Calculated properties

At the SevenNet-l3i5 (machine-learned potential) level, Fe₂Sb in P4/nmm, no. 129 shows an ω_max(Γ) of the simulation cell of 250.6 cm-1.
According to DFT (PBEsol), SbInTe₃ in P2₁/m, no. 11 has a calculated density of 6.508 g cm⁻³, a ⟨d_NN⟩ of 2.925 Å, an a of 7.192 Å, a b lattice parameter of 4.270 Å, a c of 10.29 Å and an angle between the a and c axes of the conventional cell of 90.72 degrees.